{"compound": "gas-phase dissociative ionization e⁻ + AlMe2Br → AlMe2 + Br⁺ + 2 e⁻", "method": "r2SCAN-D4//ωB97X-D3(BJ)", "remark": "not checked against measurements", "0 K thermochemical threshold energy [eV]": 16.34}
{"compound": "melt-quenched amorphous InGaZnO₄ (quench rate 3 K/ps)", "system": "O atom (bonded to 1 In, 1 Ga and 1 Zn at 1.81 to 2.18 Å), defect-free, quenched sample 2", "method": "HSE06 on r2SCAN geometries", "remark": "such values missed their lab check; a learned potential made the glass; the sign means little, as η is near 1", "¹⁷O quadrupolar coupling constant C_Q [MHz]": 3.27}
{"compound": "CHCHNH₂* on Si-terminated NiSi₂(111)", "method": "RPBE//rev-vdW-DF2", "remark": "the same calculation in rev-vdW-DF2 missed its lab check", "reaction energy to form it from the gases CH₄, NH₃ and H₂ [eV]": 2.91}
{"compound": "In-doped wurtzite AlN with In on 16.7% of cation sites", "system": "(0001) film at +3% biaxial strain, one quasi-random Al40In8N48 cell, single domain", "method": "r2SCAN+rVV10", "remark": "this method missed its lab check", "d33,f (clamped film, out-of-plane) [pm/V]": 6.86}